According to r²SCAN with HSE06's shift, amorphous Se0.6Ge0.26Te0.14 (remark: a learned potential made the glass) has a refractive index at 1550 nm of 2.690.

At the r²SCAN with HSE06's shift level, amorphous Ge0.4Te0.38Sb0.22 (remark: a learned potential made the glass) shows a refractive index at 1550 nm of 5.065.

At the r²SCAN with HSE06's shift level, amorphous S0.51Ge0.49 (remark: a learned potential made the glass) shows a refractive index at 1550 nm of 3.155.

According to r²SCAN with HSE06's shift, amorphous Si0.37Te0.34Ge0.29 (remark: a learned potential made the glass) has a refractive index at 1550 nm of 4.175.

According to r²SCAN with HSE06's shift, amorphous S0.5Sb0.33Ge0.17 (remark: a learned potential made the glass) has a refractive index at 1550 nm of 3.213.

At the r²SCAN with HSE06's shift level, amorphous Se0.76Sb0.13Ge0.11 (remark: a learned potential made the glass) shows a refractive index at 1550 nm of 2.789.

At the r²SCAN with HSE06's shift level, amorphous Ge0.49Se0.27Te0.18Sb0.06 (remark: a learned potential made the glass) shows a refractive index at 1550 nm of 4.225.

According to r²SCAN with HSE06's shift, amorphous Ge0.47Se0.34Sb0.19 (remark: a learned potential made the glass) has a refractive index at 1550 nm of 4.274.

According to r²SCAN with HSE06's shift, amorphous Ge0.5Te0.45Ag0.05 (remark: a learned potential made the glass) has a refractive index at 1550 nm of 4.885.

According to r²SCAN with HSE06's shift, amorphous Si-Te-Ge (30 at.% Te and 20 at.% Ge, balance Si) (remark: a learned potential made the glass) has a refractive index at 1550 nm of 4.029.

According to r²SCAN with HSE06's shift, amorphous Se0.37Te0.32Si0.31 (remark: a learned potential made the glass) has a refractive index at 1550 nm of 2.454.

According to r²SCAN with HSE06's shift, amorphous Ge0.47Te0.29Se0.15S0.09 (remark: a learned potential made the glass) has a refractive index at 1550 nm of 4.123.

At the r²SCAN with HSE06's shift level, amorphous S0.56As0.35Ge0.09 (remark: a learned potential made the glass) shows a refractive index at 1550 nm of 2.410.